First-principles data

Compound  Space group  System  Theory  Result
ZrTiCSe  R3m, rhombohedral  -  DFT (r2SCAN)  density of states within about 0.2 eV of the Fermi energy 0.185 states/eV per atom; mean carrier speed at the Fermi energy 3.251 10⁵ m/s
platinum monoboride  Pnma, orthorhombic  -  DFT (PBEsol)  density of states within about 0.2 eV of the Fermi energy 0.181 states/eV per atom
YZnIn2  P4/mmm  -  DFT (r2SCAN)  density of states within about 0.2 eV of the Fermi energy 0.288 states/eV per atom; mean carrier speed at the Fermi energy 9.200 10⁵ m/s; Drude ħω_p (rms average over x, y and z) 5.386 eV; bare in-plane plasma frequency ωp,ab 5.431 eV; ωp ∥ c 5.295 eV; mean ρ0 × λ over crystal directions 16.46 10⁻¹⁶ Ω m²
Ca₂RhPt₃  R3̄m, rhombohedral  shear strain of +6.75% between the [11̄00] and [0001] directions  r2SCAN+rVV10  density of states within about 0.2 eV of the Fermi energy 0.399 states/eV per atom
LaAl  Pm-3m  on the lattice of YAl  GW (G₀W₀@PBEsol)  density of states within about 0.2 eV of the Fermi energy 0.366 states/eV per atom; mean carrier speed at the Fermi energy 4.654 10⁵ m/s
Nb₂WTiSi₄  Pmm2, orthorhombic  -  hybrid DFT (HSE06)  density of states within about 0.2 eV of the Fermi energy 0.311 states/eV per atom
AgCuAl₂  P6₃mc, hexagonal  at the lattice parameters of IrCuAl₂  DFT-LDA  density of states within about 0.2 eV of the Fermi energy 0.220 states/eV per atom
TiMoN₂  Pmmn, orthorhombic  -  DFT (r2SCAN)  density of states within about 0.2 eV of the Fermi energy 0.181 states/eV per atom